Simulation summary

a shorted capacitor of wurtzite Al0.67Sc0.33N (0001) between Ti-ended TiN(111) electrodes, 8 cation planes thick, ordered alloy with zigzag chains of the rarer cation, rock-salt TiN strained to fit the film, abrupt single-domain model, polarized from bottom to top, with one added N atom in the layer of cation plane 4 from the bottom, one per 55 Å², neutral cell, planes counted from the interface that the polarization points away from by r2SCAN+rVV10 (remark: not checked against measurements; the electrode is strained by up to 5.6%) -> layer-averaged cation Bader charge (cation layer 1) 2.16 e, layer-averaged cation Bader charge (cation layer 2) 2.22 e, layer-averaged cation Bader charge (cation layer 3) 2.23 e, layer-averaged cation Bader charge (cation layer 4) 2.22 e, layer-averaged cation Bader charge (cation layer 5) 2.23 e, layer-averaged cation Bader charge (cation layer 6) 2.23 e